Computed values

1. amorphous HfO2 with 6.7 OH per nm², Cl atom (in Cl4Ta; bonded to Ta; accepting an H bond from O) of the adsorbed product of the step O-H* + TaCl5 → O-TaCl4* + HCl, coverage 0.84 per nm²: PBEsol ΔSCF on r²SCAN+rVV10 geometries (remark: its lab check passed, but had no case like this; one small patch, and a learned potential made the glass; the product may have lower forms) Cl 2p3/2 BE (vs. E_vac of the adsorbate-free surface, one-point calibration to experiment) 202.73 eV